Simulation summary

With r2SCAN, we obtain for orthorhombic IrRhW$_{2}$ (Pmmm) a colour CIELAB (L*) of 83, a colour CIELAB (a*) of -3, a colour CIELAB (b*) of 1 and a colour CIELAB (C*) of 4. With r2SCAN, we obtain for orthorhombic Ga$_{4}$La (Imma) a colour CIELAB (L*) of 88, a colour CIELAB (a*) of -1, a colour CIELAB (b*) of 3 and a colour CIELAB (C*) of 3. Calculations on monoclinic In$_{2}$Au$_{5}$ (C2/m) with r2SCAN yield a colour CIELAB (L*) of 91, a colour CIELAB (a*) of -1, a colour CIELAB (b*) of 3 and a colour CIELAB (C*) of 3. Calculations on Ti3SnN2 (P63/mmc) with r2SCAN yield a colour CIELAB (L*) of 82, a colour CIELAB (a*) of -2, a colour CIELAB (b*) of 9 and a colour CIELAB (C*) of 9. Calculations on orthorhombic Au$_{3}$Pd$_{4}$Y (Pmma) with r2SCAN yield a colour CIELAB (L*) of 78, a colour CIELAB (a*) of 1, a colour CIELAB (b*) of 4 and a colour CIELAB (C*) of 4. Calculations on Hf3MoC4 (R-3m) with r2SCAN yield a colour CIELAB (L*) of 72, a colour CIELAB (a*) of 4, a colour CIELAB (b*) of 6 and a colour CIELAB (C*) of 7. With r2SCAN, we obtain for orthorhombic Ga$_{5}$Ca$_{3}$ (Cmcm) a colour CIELAB (L*) of 80, a colour CIELAB (a*) of 3, a colour CIELAB (b*) of -4 and a colour CIELAB (C*) of 5. Calculations on orthorhombic Zn$_{8}$PdNi$_{2}$ (Cmmm) with r2SCAN yield a colour CIELAB (L*) of 79, a colour CIELAB (a*) of 8, a colour CIELAB (b*) of 5 and a colour CIELAB (C*) of 9.